- a-Ge₁₀Sb₂₃Se₆₇: r2SCAN+rVV10 (remark: a learned potential made the glass; this method failed its lab check; its conductivities tend to be low) AF thermal conductivity at 100 K 0.137 W/mK, AF thermal conductivity at 150 K 0.145 W/mK, AF thermal conductivity at 200 K 0.148 W/mK, AF thermal conductivity at 250 K 0.149 W/mK, AF thermal conductivity at 400 K 0.151 W/mK, AF thermal conductivity at 500 K 0.151 W/mK
- amorphous As18Te55Se27: r2SCAN+rVV10 (remark: a learned potential made the glass) volumetric mass density 5.261 g/cm^3, E 18.394 GPa, mean coordination number ⟨r⟩ 2.303, avg. bond length 2.643 Å, formation energy per atom 0.073 eV/atom
- a-Te₀.₃₃₃₃O₀.₆₆₆₇, molybdenum-on-tellurium substitution: DFT-HSE06 (remark: this method missed its lab check; a learned potential made the glass; only 3 of 6 sites gave a value) trap level σ over sites (vertical transition +1 → 0, energies from Ev) 0.39 eV
- a-Si₀.₇₉Al₀.₁₃P₀.₀₈O₁.₉₇₅: r2SCAN with HSE06's shift (remark: a learned potential made the glass) calculated Tauc gap 7.365 eV, n at 633 nm 1.492
- a-Si₀.₅₈Al₀.₂₅La₀.₁₇OxNy (N/(N+O) = 0.39): DFT-r2SCAN (remark: a learned potential made the glass) formation energy per atom -2.335 eV/atom
- a-Hf₀.₅₃La₀.₃₈Zr₀.₀₉O₁.₈₁: r2SCAN+rVV10 (remark: a learned potential made the glass) harmonic specific heat at 500 K 0.346 J/(g K), harmonic specific heat at 600 K 0.355 J/(g K)
- a-Ge₀.₇₉Bi₀.₂₁O₁.₈₉₅: r2SCAN+rVV10 (remark: a learned potential made the glass) density d 4.90 g/cm^3
- a-Si₀.₆₂Al₀.₃₁Y₀.₀₇O₁.₈₁: a learned potential volumetric mass density 2.542 g/cm^3, number density of atoms 70.547 atoms/nm³, mean coordination of the cations 4.236
- amorphous Si36N34H30 at 2.530 g/cm³: r2SCAN+rVV10 (remark: a learned potential made the glass) high-frequency dielectric constant ε∞ 4.44, static permittivity εs 7.85
- amorphous Ge18Sb17Se65: r2SCAN+rVV10 (remark: a learned potential made the glass; this method failed its lab check; its conductivities tend to be low) AF thermal conductivity at 100 K 0.133 W/mK, AF thermal conductivity at 150 K 0.141 W/mK, AF thermal conductivity at 200 K 0.144 W/mK, AF thermal conductivity at 250 K 0.146 W/mK, AF thermal conductivity at 400 K 0.148 W/mK, AF thermal conductivity at 500 K 0.149 W/mK
- a-Si₀.₄N₀.₄O₀.₂, sulfur-on-nitrogen substitution, arithmetic mean over sites: DFT-HSE06 (remark: this method failed its lab check in oxides; a learned potential made the glass) effective Hubbard correlation energy U of the defect in the 0 charge state -1.16 eV
- a-La₀.₁₈₁₈Hf₀.₁₈₁₈O₀.₆₃₆₄, hydrogen-on-oxygen substitution, arithmetic mean over sites: DFT-HSE06 (remark: this method failed its lab check; a learned potential made the glass; only 3 of 6 sites gave a value) effective Hubbard correlation energy U of the defect in the 0 charge state -0.35 eV
- a-Ge₂₆Se₆₉Sn₅: r2SCAN with HSE06's shift (remark: a learned potential made the glass) n at 1550 nm 2.554
- a-Al₀.₄O₀.₆, scandium-on-aluminum substitution, arithmetic mean over sites: DFT-HSE06 (remark: this method missed its lab check; a learned potential made the glass; only 2 of 6 sites gave a value) vertical charge transition level above the VBM, charge +1 to 0 2.29 eV, EC − Et, vertical transition +1 → 0 3.33 eV
- a-Mg₀.₅₅Al₀.₃₃Ti₀.₀₇Si₀.₀₅O₁.₂₈₅: DFT-r2SCAN (remark: a learned potential made the glass) formation energy per atom -2.965 eV/atom
- amorphous Co₈₄Ta₁₆ alloy: DFT-r2SCAN (remark: a learned potential made the glass; some cells are partly ordered) harmonic specific heat at 100 K 0.185 J/(g K), harmonic specific heat at 150 K 0.242 J/(g K), harmonic specific heat at 200 K 0.271 J/(g K), harmonic specific heat at 250 K 0.286 J/(g K), harmonic specific heat at 300 K 0.295 J/(g K), harmonic specific heat at 400 K 0.305 J/(g K)
- amorphous Hf71Al29 oxynitride with 10% N: r2SCAN+rVV10 (remark: a learned potential made the glass) ⟨Z*⟩ of Al 3.01 e, ⟨Z*⟩ of Hf 4.87 e, ⟨Z*⟩ of N -2.97 e, ⟨Z*⟩ of O -2.39 e
- amorphous Bi50Zr50 oxide: r2SCAN+rVV10 (remark: a learned potential made the glass; the cells have voids) ⟨Z*⟩ of Bi 4.08 e, ⟨Z*⟩ of O -2.66 e, ⟨Z*⟩ of Zr 5.18 e
- a-Sn₀.₇₆In₀.₂₄O₁.₈₈: r2SCAN with HSE06's shift (remark: a learned potential made the glass) calculated Tauc gap 2.071 eV, n at 633 nm 2.131
- amorphous Ga64In36 oxide: r2SCAN+rVV10 (remark: a learned potential made the glass) harmonic specific heat at 100 K 0.186 J/(g K), harmonic specific heat at 150 K 0.274 J/(g K), harmonic specific heat at 200 K 0.342 J/(g K), harmonic specific heat at 250 K 0.393 J/(g K), harmonic specific heat at 300 K 0.430 J/(g K), harmonic specific heat at 400 K 0.479 J/(g K)
- a-Ge₁₈S₂₆Se₂₉Te₂₇: r2SCAN with HSE06's shift (remark: a learned potential made the glass) n at 1550 nm 2.889
- a-Zr₀.₃₆La₀.₂₆Nb₀.₂₃Y₀.₁₅O₁.₉₁: r2SCAN+rVV10 (remark: a learned potential made the glass; this method failed its lab check; its conductivities tend to be low) AF thermal conductivity at 100 K 0.437 W/mK, AF thermal conductivity at 150 K 0.604 W/mK, AF thermal conductivity at 200 K 0.723 W/mK, AF thermal conductivity at 250 K 0.805 W/mK, AF thermal conductivity at 400 K 0.933 W/mK, AF thermal conductivity at 500 K 0.971 W/mK
- amorphous C65H22Si13 at 2.106 g/cm³: r2SCAN+rVV10 (remark: a learned potential made the glass; this method failed its lab check; its conductivities tend to be low) AF thermal conductivity at 100 K 0.364 W/mK, AF thermal conductivity at 150 K 0.576 W/mK, AF thermal conductivity at 200 K 0.752 W/mK, AF thermal conductivity at 250 K 0.894 W/mK, AF thermal conductivity at 400 K 1.17 W/mK, AF thermal conductivity at 500 K 1.27 W/mK
- a-Ge₂₈S₁₀Se₆₂: r2SCAN+rVV10 (remark: a learned potential made the glass) high-frequency dielectric constant ε∞ 5.80, static permittivity εs 7.68
- a-Si₀.₃₆₃₆N₀.₁₈₁₈O₀.₄₅₄₅, nitrogen-on-oxygen antisite, arithmetic mean over sites: DFT-HSE06 (remark: this method failed its lab check in oxides; a learned potential made the glass; HSE06 spreads holes too much in silica) effective Hubbard correlation energy U of the defect in the 0 charge state 1.70 eV
- a-Hf₀.₃₃₃₃O₀.₆₆₆₇, carbon-on-oxygen substitution: DFT-HSE06 (remark: this method failed its lab check; a learned potential made the glass; often metastable) standard deviation of the (+1/-1) charge transition level above the VBM across sites 0.27 eV
- amorphous Ti85W8Zr7 oxide: r2SCAN+rVV10 (remark: a learned potential made the glass; this method failed its lab check; its conductivities tend to be low) AF thermal conductivity at 100 K 0.487 W/mK, AF thermal conductivity at 150 K 0.716 W/mK, AF thermal conductivity at 200 K 0.883 W/mK, AF thermal conductivity at 250 K 1.00 W/mK, AF thermal conductivity at 400 K 1.20 W/mK, AF thermal conductivity at 500 K 1.27 W/mK
- amorphous Al73Ba22B5 oxynitride with 47% N: r2SCAN+rVV10 (remark: a learned potential made the glass) P-wave velocity VP 6.27 km/s, shear-wave velocity VS 3.44 km/s
- a-Zn₀.₆Si₀.₂W₀.₂O₁.₆: r2SCAN+rVV10 (remark: a learned potential made the glass; this method failed its lab check; its conductivities tend to be low) Allen-Feldman thermal conductivity at 300 K 0.599 W/mK, thermal diffusivity coefficient at 300 K 0.257 mm²/s
- a-Si₀.₅₂B₀.₃₄P₀.₁₄O₁.₉: DFT-r2SCAN (remark: a learned potential made the glass) ε(0) 3.874
- a-Sb₃₀Se₅₅Si₁₅: r2SCAN+rVV10 (remark: a learned potential made the glass; this method failed its lab check; its conductivities tend to be low) AF thermal conductivity at 600 K 0.141 W/mK
- amorphous Hf89Al11 oxide: DFT-r2SCAN (remark: a learned potential made the glass) ε(0) 17.119